DFT results

[r²SCAN] HfCuP2 (space group P4/nmm): average partial charge on hafnium by Bader partitioning = 1.81 e, average partial charge on copper by Bader partitioning = 0.19 e, average partial charge on phosphorus by Bader partitioning = -1.00 e